First-principles data

| Crystal | Theory | Result |
|---|---|---|
| NaYS2 (10-14) on top of SnO2 (100) | r2SCAN+rVV10 with HSE06 band edges | valence band offset of NaYS2 with respect to SnO2 2.46 eV; conduction band offset of NaYS2 with respect to SnO2 2.79 eV |
| Fd-3m ZnAl2O4(110) on F-43m GaN(110) | r2SCAN+rVV10 with HSE06 band edges | valence band offset of ZnAl2O4 with respect to GaN -1.51 eV; conduction band offset of ZnAl2O4 with respect to GaN 1.52 eV |
| ZnGa2Te4 (100) on top of ZnAl2O4 (100) | r2SCAN+rVV10 with HSE06 band edges | valence band offset of ZnGa2Te4 with respect to ZnAl2O4 4.51 eV; conduction band offset of ZnGa2Te4 with respect to ZnAl2O4 0.00531 eV |
| Fm-3m CaF2(111) on Fm-3m CeO2(111) | r2SCAN+rVV10 | interface separation energy 1.42 J/m²; minimum distance across the interface d_min 2.41 Å; interfacial dipole energy -0.0346 eV |